First-principles data

low cristobalite (SiO2), (001) facet, film thickness 7.0 Å by PBE+D3(BJ) → E_vac − E_VBM 8.04 eV [experiment: SiO2 (amorphous): ionisation energy 9.4 eV]
orthorhombic ScTaNb2Re2 (Imm2) by GGA-PBE → heat of formation -0.14 eV/atom
cubic ordered Mo3Ga0.5Al0.5 (Pm-3), Cd(Ga), 1 in every 4 substituted by r²SCAN → mean density of states in a window of roughly ±0.4 eV centred on EF 0.411 states/eV per atom
tetragonal WP (I4_1md) by GGA-PBEsol → mean density of states in a window of roughly ±0.4 eV centred on EF 0.493 states/eV per atom
CsCl-type IrAl by GGA-PBE (remark: doubtful) → mean density of states in a window of roughly ±0.4 eV centred on EF 0.267 states/eV per atom
trigonal ordered InSe0.5S0.5 (P3m1), 2D form, 2 layers thick by revPBE+D3(BJ) → E_vac − E_VBM 5.66 eV
RhIrO4 (Cmmm), (010) surface, 12.7 Å film by GGA-PBE (remark: doubtful: it includes the strain energy of another functional's geometry) → specific surface energy 1.09 J/m2
triclinic HfGeSi4N8 (P1) by GGA-PBEsol → enthalpy of mixing ΔH_mix from the Cc end members GeSi2N4 and HfSi2N4 69.66 meV atom⁻¹